Crystal  Symmetry  Case  Functional  Remark  Result
bismuth gallium oxide Bi3GaO6  P21/c  S substituting for O (site 2 of 3), 1 in 24  DSH  -  calculated widest gap near the Fermi level 3.225 eV; calculated gap between filled and empty levels 3.225 eV
RbGdO2  R-3m  (11-20) surface, 3.5 Å film  HISS  -  ionization energy 4.75 eV
Pd-Au-Ag compound Pd2Au2Ag3  C2/m  (1 1 0) slab, 3.7 Å film  LDA  -  work function 5.10 eV
cooperite (PtS)  -  Sc substituting for Pt, 1 in 16  HSE06  doubtful: it includes the strain energy of another functional's geometry  substitution energy -1.75 eV
scandium palladium germanide Sc3PdGe3  C2/m  (1 0 0) slab, 9.5 Å film  optPBE-vdW  -  density of states within about 0.2 eV of the Fermi level 0.696 states/eV per atom
Rh-Co-Pt compound RhCo3Pt  R3m  (11-20) slab, 7.8 Å film  r²SCAN+rVV10  -  net magnetic moment 1.44 μB/atom
K2NiF4-type Ca2SiO4  I4/mmm  (100) surface, 7.1 Å film  LDA  doubtful: it includes the strain energy of another functional's geometry  surface energy 1.54 J/m2
SnSiGe2  P-3m1  (10-10) surface, 7.1 Å film, hydrogen-capped  r²SCAN+SOC  -  electron affinity 3.73 eV
CsGeBiBr6  P312  -  HSE06  -  lattice constant a 7.369 Å; lattice constant c 8.180 Å
Ba2SrAg  Pnma  (100) surface, 4.2 Å film  vdW-DF-cx  -  density of states within about 0.2 eV of the Fermi level 1.031 states/eV per atom
TlSbF6  C2/m  (1 0 0) slab, 3.8 Å film  HSE06  -  calculated smallest direct gap 6.320 eV
CaNb6Sn6  P6/mmm  -  r²SCAN+rVV10  -  density of states within about 0.4 eV of the Fermi level 0.469 states/eV per atom